First-principles data

compound & space group & theory & result \\
\hline
Ti3Zn & Pmmn, no. 59 & r2SCAN & R at λ = 450 nm 55 %; R at λ = 550 nm 57 %; R at λ = 633 nm 58 %; R at λ = 650 nm 58 % \\
SbP4O12 & P21, no. 4 & r2SCAN & net spin magnetic moment including spin–orbit interaction 1.00 μB per formula unit \\
PdTcF6 & R-3 & r2SCAN & calculated band-gap energy 1.7 eV \\
CoV3O8 & Iba2 & r2SCAN+U & cobalt electric field gradient (V_zz) 8.89 ×10²¹ V/m²; η of the EFG at Co 0.52; Co quadrupolar coupling constant C_Q (absolute value) 90.2 MHz; highest nuclear quadrupole resonance frequency of cobalt 18.8 MHz \\
Tb2Au5F21 & P-1, no. 2 & r2SCAN & electron density-of-states effective mass 16 m₀; conduction-band effective DOS at room temperature 1.6e+21 cm⁻³; energy separation to the next conduction band 0.13 eV; valence-band hole effective mass 33 m₀; density-of-states mass m_d* for holes 19 m₀; 300 K effective density of valence-band states N_V 2.1e+21 cm⁻³ \\
TaRhAl2 & P4/mmm, no. 123 & r2SCAN & number of 5d electrons per tantalum atom in filled states 4.2; occupied Ta 5d band center relative to the Fermi level -2.45 eV; number of 4d electrons per rhodium atom in filled states 8.5; occupied Rh 4d band center relative to the Fermi level -3.42 eV; number of 3p electrons per aluminum atom in filled states 2.1; occupied Al 3p band center relative to the Fermi level -4.17 eV \\
CaY2Sb2 & P4/mbm, no. 127 & r2SCAN+rVV10 & Ca-3d N(E_F) per eV per Ca atom 0.22; Y-4d N(E_F) per eV per Y atom 0.38; Sb-5s N(E_F) per eV per Sb atom 0.002; Sb-5p N(E_F) per eV per Sb atom 0.037 \\
Sr2Cu2ZnO2S2 & I4/mmm, no. 139 & r2SCAN & average QTAIM atomic volume of Sr 16.5 Å3; average QTAIM atomic volume of Cu 12.9 Å3; average QTAIM atomic volume of Zn 10.0 Å3; average QTAIM atomic volume of O 12.9 Å3; average QTAIM atomic volume of S 23.4 Å3 \\
SrPd2ZnAl & I-4m2, no. 119 & r2SCAN & strontium electric field gradient (V_zz) 4.07 ×10²¹ V/m²; η of the EFG at Sr 0.00; Sr quadrupolar coupling constant C_Q (absolute value) 30.0 MHz; highest nuclear quadrupole resonance frequency of strontium 5.01 MHz; palladium electric field gradient (V_zz) -4.63 ×10²¹ V/m²; η of the EFG at Pd 0.04 \\
TaFeCoNi & Pmmm, no. 47 & r2SCAN & number of 5d electrons per tantalum atom in filled states 4.1; occupied Ta 5d band center relative to the Fermi level -3.54 eV; number of 3d electrons per iron atom in filled states 6.8; occupied Fe 3d band center relative to the Fermi level -2.69 eV; number of 3d electrons per cobalt atom in filled states 7.9; occupied Co 3d band center relative to the Fermi level -2.26 eV \\
PbGaNpO5 & C2/c, no. 15 & r2SCAN & average volume per atom 16 A^3/atom \\
Nb5Rh4Cu & P4/mmm, no. 123 & r2SCAN & first-neighbor distance r(Nb–Cu) 2.77 Å; first-neighbor distance r(Nb–Rh) 2.78 Å \\
Ba2BiIr3O12 & C2/m, no. 12 & r2SCAN & E_form -1.4 eV atom⁻¹ \\
LaMg4Ge2 & P42/mnm, no. 136 & r2SCAN & ε′(633 nm) -0.99; optical dielectric constant (imaginary part, 633 nm) 22 \\
K2B2Se7 & C2/c, no. 15 & r2SCAN+rVV10 shifted to the HSE06 gap & n_b(589 nm) 2.23; n(589 nm) at 16° from c 2.29; refractive index n at 47° from [100] (λ = 589 nm) 2.80 \\
AgBi3Te5 & C2/m, no. 12 & r2SCAN+rVV10 & average QTAIM atomic volume of Ag 21.3 Å3; average QTAIM atomic volume of Bi 27.8 Å3; average QTAIM atomic volume of Te 38.5 Å3 \\